Simulation summary

We ran HSE06 hybrid DFT on a Si vacancy near the interface of pseudomorphic Si0.75Ge0.25 on Si(001) (2.0 Å into the Si from interface 1, at a site bonded to 4 Si) (remark: one site in one model) and found that its M_tot (spin) for charge state -1 is 1 μB, its closest Si–Si distance across the vacancy at charge -1 is 2.71 Å and its max. Hirshfeld spin per atom (Si, q = -1) is 0.26 μB.
When Mn on W's site beside an adatom of H in free-standing monolayer 2H-WSe2 is calculated with HSE06 hybrid DFT (remark: the same atoms are lower as another defect; may be a broken-symmetry spin state; such sites, shapes and spins missed their lab check), the N_↑ − N_↓ (q = +1) is 1 μB and the N_↑ − N_↓ (q = 0) is 2 μB.
When Te on W's site in free-standing monolayer 2H-WTe2 is calculated with HSE06 hybrid DFT (remark: the spin is unsure; such sites, shapes and spins missed their lab check), the N_↑ − N_↓ (q = +1) is 1 μB.
We ran HSE06 hybrid DFT on interstitial C near the interface of SiO2 on 4H-SiC(11-20) (0.9 Å into the 4H-SiC from interface 1, bonded to 1 C + 2 Si at charge +2, bonded to 1 C + 3 Si at charge -2) (remark: one site in one model; the defect moves or rebonds away from this site) and found that its M_tot (spin) for charge state +1 is 1 μB, its nearest-neighbor distance of the C atom, to C, charge state +1 is 1.454 Å, its IAO atomic charge of C for the defect in charge state +1 is -0.60 e and its max. Hirshfeld spin per atom (C, q = +1) is 0.37 μB.
We ran HSE06 hybrid DFT on a Ga vacancy near the interface of Al2O3 on GaN(0001) (1.6 Å into the GaN from interface 2, the N face, (000-1), of GaN against Al2O3, at a site bonded to 4 N) (remark: one site in one model; the defect moves or rebonds away from this site) and found that its M_tot (spin) for charge state +4 is 1 μB, its closest N–N distance across the vacancy at charge +4 is 1.27 Å and its max. Hirshfeld spin per atom (N, q = +4) is 0.75 μB.
We ran HSE06 hybrid DFT on Si-site C complexed with H in the vicinity of the Si(001)–SiO2 interface (3.8 Å from interface 1 on the Si side) (remark: one site in one model) and found that its M_tot (spin) for charge state 0 is 1 μB and its max. Hirshfeld spin per atom (Si, q = 0) is 0.54 μB.
We ran HSE06 hybrid DFT on O vacancy with added H near the amorphous HfO2/amorphous InGaZn4O7 interface (0.1 Å deep in a-InGaZn4O7, measured from interface 2) (remark: one site in one model) and found that its M_tot (spin) for charge state +1 is 0.00 μB, its length of the shortest bond formed by the H atom, with Hf, charge state +1 is 1.999 Å and its IAO atomic charge of H for the defect in charge state +1 is -0.39 e.
When S-site I in free-standing 2H-WS2 single layer is calculated with HSE06 hybrid DFT (remark: such sites, shapes and spins missed their lab check), the N_↑ − N_↓ (q = +1) is 0.0 μB, the nearest-neighbor I–W distance in charge state +1 is 2.75 Å, the Bader partial charge on the I atom, cell charge +1 is -0.15 e, the N_↑ − N_↓ (q = 0) is 1 μB, the nearest-neighbor I–W distance in charge state 0 is 2.80 Å and the Bader partial charge on the I atom, cell charge 0 is -0.23 e.
When a vacancy of Pt beside a vacancy of Se in free-standing monolayer 1T-PtSe2 is calculated with HSE06 hybrid DFT (remark: may be a broken-symmetry spin state; such sites, shapes and spins missed their lab check), the N_↑ − N_↓ (q = 0) is 0.0 μB.
When an O vacancy near the interface in HfO2/SiO2/Si(001) (2.6 Å into amorphous SiO2 from interface 4, the lower (001) face of Si against SiO2, site bonded to 2 Si) is calculated with HSE06 hybrid DFT (remark: one site in one model), the M_tot (spin) for charge state +1 is 1 μB, the closest Si–Si distance across the vacancy at charge +1 is 4.92 Å and the max. Hirshfeld spin per atom (Si, q = +1) is 0.65 μB.
We ran HSE06 hybrid DFT on missing O atom with 2 H atoms added, near the boundary of amorphous Al2O3 on amorphous InGaZn4O7 (0.2 Å deep in a-Al2O3, measured from interface 1) (remark: one site in one model) and found that its M_tot (spin) for charge state +1 is 1 μB and its max. Hirshfeld spin per atom (H, q = +1) is 0.28 μB.
When model 2 of the a-SiO2/a-InGaZnO4 interface with a nearby O vacancy and added S (1.3 Å deep in a-InGaZnO4, measured from interface 2) is calculated with HSE06 hybrid DFT (remark: one site in one model), the M_tot (spin) for charge state +1 is 1 μB, the length of the shortest bond formed by the S atom, with Zn, charge state +1 is 2.29 Å, the IAO atomic charge of S for the defect in charge state +1 is -0.34 e and the max. Hirshfeld spin per atom (S, q = +1) is 0.40 μB.
We ran HSE06-D3(BJ) on r²SCAN+rVV10 geometries on one B atom on free-standing monolayer h-BN with a divacancy (where it lands) and found that its net magnetic moment is 1 μB and its theoretical Γ-point band gap (70-atom sheet supercell) is 1.85 eV.
When Re on Hf's site in free-standing monolayer 1T-HfS2 is calculated with HSE06 hybrid DFT (remark: such sites, shapes and spins missed their lab check), the N_↑ − N_↓ (q = +2) is 1 μB, the nearest-neighbor Re–S distance in charge state +2 is 2.16 Å, the Bader partial charge on the Re atom, cell charge +2 is 1.52 e, the N_↑ − N_↓ (q = +1) is 2 μB, the N_↑ − N_↓ (q = 0) is 3 μB and the nearest-neighbor Re–S distance in charge state 0 is 2.45 Å.
When an O vacancy near the interface of amorphous HfO2 on amorphous In3GaZn2O8 (2.0 Å into the amorphous HfO2 from interface 1, at a site bonded to 2 Hf + 1 Zn) is calculated with HSE06 hybrid DFT (remark: one site in one model; the carrier is trapped on other atoms nearby), the M_tot (spin) for charge state +1 is 1 μB, the closest Zn···Hf approach across the vacancy at charge state +1 is 3.54 Å and the max. Hirshfeld spin per atom (In, q = +1) is 0.33 μB.
We ran r²SCAN+rVV10 on unsupported single-layer h-BN containing one N monovacancy (V_N) with a single Br atom on it (penetration transition state, optimized defect has two distinct faces, one denoted upper) and found that its net magnetic moment is 2 μB.
When B on Si's site with added H near the interface of HfO2/SiO2 on Si0.75Ge0.25(001) strained to Si (interface 1 (upper (001) face of Si0.75Ge0.25 under SiO2), 3.1 Å into Si0.75Ge0.25) is calculated with HSE06 hybrid DFT (remark: one site in one model), the M_tot (spin) for charge state -1 is 1 μB and the max. Hirshfeld spin per atom (Si, q = -1) is 0.33 μB.
We ran HSE06 hybrid DFT on an O vacancy with added 2 H near the interface of amorphous Al2O3 on amorphous InGa3Zn2O8 (0.3 Å into the amorphous InGa3Zn2O8 from interface 1) (remark: one site in one model) and found that its M_tot (spin) for charge state 0 is 0.00 μB.
We ran HSE06 hybrid DFT on a near-interface As dangling bond backed by Al, Ga and In (one each) in an Al2O3 on As-terminated In0.5Ga0.5As(001) stack (1.1 Å below the upper Al2O3/As-terminated In0.5Ga0.5As(001) interface (interface 1), in the In0.5Ga0.5As) (remark: one site in one model) and found that its M_tot (spin) for charge state -1 is 0.00 μB, its length of the shortest bond formed by the As atom, with Ga, charge state -1 is 2.386 Å and its IAO atomic charge of As for the defect in charge state -1 is -0.37 e.
We ran HSE06 hybrid DFT on a vacant O site with fluorine introduced, located close to where amorphous Al2O3 meets the (001) face of bixbyite In2O3 (distance to interface 1: 7.3 Å, bixbyite In2O3 side) (remark: one site in one model) and found that its M_tot (spin) for charge state +1 is 0.00 μB, its length of the shortest bond formed by the F atom, with In, charge state +1 is 2.217 Å and its IAO atomic charge of F for the defect in charge state +1 is -0.50 e.
We ran HSE06 hybrid DFT on O vacancy with added N near the amorphous Al2O3/amorphous In3GaZn2O8 interface (0.6 Å deep in a-In3GaZn2O8, measured from interface 2) (remark: one site in one model) and found that its M_tot (spin) for charge state +3 is 2 μB, its length of the shortest bond formed by the N atom, with O, charge state +3 is 1.219 Å, its IAO atomic charge of N for the defect in charge state +3 is -0.18 e and its max. Hirshfeld spin per atom (N, q = +3) is 0.96 μB.
We ran HSE06 hybrid DFT on O vacancy with added N near the amorphous HfO2/amorphous InGa3Zn2O8 interface (2.5 Å deep in a-InGa3Zn2O8, measured from interface 1) (remark: one site in one model) and found that its M_tot (spin) for charge state +2 is 1 μB, its length of the shortest bond formed by the N atom, with O, charge state +2 is 1.326 Å, its IAO atomic charge of N for the defect in charge state +2 is -0.27 e and its max. Hirshfeld spin per atom (N, q = +2) is 0.64 μB.
We ran HSE06-D3(BJ) on r²SCAN+rVV10 geometries on one NO molecule on suspended single-layer h-BN with a tetravacancy (one N plus its three neighbors) whose 6 edge atoms are substituted with O (in its physisorption well on the way in) and found that its net magnetic moment is 1 μB and its theoretical Γ-point band gap (68-atom sheet supercell) is 2.89 eV.
When O vacancy with added F near the amorphous HfO2/amorphous SiO2 interface (0.3 Å deep in a-HfO2, measured from interface 1) is calculated with HSE06 hybrid DFT (remark: one site in one model; its depth differs with its charge), the M_tot (spin) for charge state +1 is 0.00 μB, the length of the shortest bond formed by the F atom, with Si, charge state +1 is 1.629 Å and the IAO atomic charge of F for the defect in charge state +1 is -0.49 e.
We ran HSE06 hybrid DFT on a Si dangling bond (backed by two N and one O) with P in place of the Si near the interface of Si4O5N2 on Si(001) (4.1 Å deep in a-Si4O5N2, measured from interface 1) (remark: one site in one model) and found that its M_tot (spin) for charge state 0 is 0.00 μB, its length of the shortest bond formed by the P atom, with O, charge state 0 is 1.632 Å and its IAO atomic charge of P for the defect in charge state 0 is 1.10 e.
When Al_Ga with added F near the a-Al2O3/a-InGaZnO4 interface (0.4 Å deep in a-InGaZnO4, measured from interface 1) is calculated with HSE06 hybrid DFT (remark: one site in one model), the M_tot (spin) for charge state +1 is 0.00 μB.
We ran HSE06 hybrid DFT on Cr adsorbed on free-standing single-layer 2H-MoTe2 (remark: the same atoms are lower as another defect; the spin is unsure; may be a broken-symmetry spin state; such sites, shapes and spins missed their lab check) and found that its N_↑ − N_↓ (q = -1) is 3 μB.
When an O vacancy with added F near the interface of SiO2 on Si0.75Ge0.25(001) strained to Si (1.8 Å deep in a-SiO2, measured from interface 1) is calculated with HSE06 hybrid DFT (remark: one site in one model), the M_tot (spin) for charge state 0 is 1 μB, the length of the shortest bond formed by the F atom, with Si, charge state 0 is 1.578 Å, the IAO atomic charge of F for the defect in charge state 0 is -0.54 e and the max. Hirshfeld spin per atom (Si, q = 0) is 0.56 μB.
When C on S's site in free-standing monolayer MoS2 (2H) under 2% biaxial tension is calculated with HSE06 hybrid DFT (remark: such sites, shapes and spins missed their lab check), the N_↑ − N_↓ (q = 0) is 0.0 μB, the nearest-neighbor C–Mo distance in charge state 0 is 2.03 Å, the Bader partial charge on the C atom, cell charge 0 is -0.86 e, the N_↑ − N_↓ (q = -1) is 1 μB, the nearest-neighbor C–Mo distance in charge state -1 is 2.04 Å and the Bader partial charge on the C atom, cell charge -1 is -0.93 e.
When missing O atom near the interface of amorphous HfO2 with amorphous In2O3 (a-In2O3 side, 0.3 Å from interface 2, local coordination 2 Hf + 2 In) is calculated with HSE06 hybrid DFT (remark: one site in one model), the M_tot (spin) for charge state 0 is 0.00 μB and the closest In–In distance across the vacancy at charge 0 is 3.00 Å.
We ran HSE06 hybrid DFT on missing O atom near the interface of amorphous ZrO2 with amorphous Al2O3 (at a depth of 3.1 Å in amorphous Al2O3 from interface 2, 3-fold coordinated by Al) (remark: one site in one model) and found that its M_tot (spin) for charge state 0 is 0.00 μB and its closest Al–Al distance across the vacancy at charge 0 is 2.77 Å.